Computed values

crystal & functional & formation enthalpy from the binaries [meV/atom] \\
\hline
1.15 µm Al2Ga2As3P film with a doping density of 1 × 10^15 cm^-3 & GGA-PBEsol & 16.0 \\
0.5 µm of GaAs, doped to 1e15 cm⁻³ & GGA-PBEsol & 0.0 \\
0.8 µm GaIn3As2P2 film with a doping density of 1 × 10^15 cm^-3 & GGA-PBEsol & 31.2 \\
strained Ga3InAs4 with ε = −1% & GGA-PBEsol & 17.3 \\